r²SCAN+rVV10 gives KLiPbCl4 (P21/m) a mean K Bader volume of 21.6 Å3, a mean Li Bader volume of 3.3 Å3, a mean Pb Bader volume of 23.6 Å3 and a mean Cl Bader volume of 33.2 Å3.

DFT (r2SCAN) gives V₅SiC₂ (I4/mcm, #140) a shear modulus of elasticity of 184 GPa, an elastic modulus (E) of 445 GPa, a ν of 0.21, a crystallographic density Dx of 6.01 g/cc, a bulk modulus −V(∂P/∂V) of 255 GPa and a universal anisotropy factor AU of 0.02.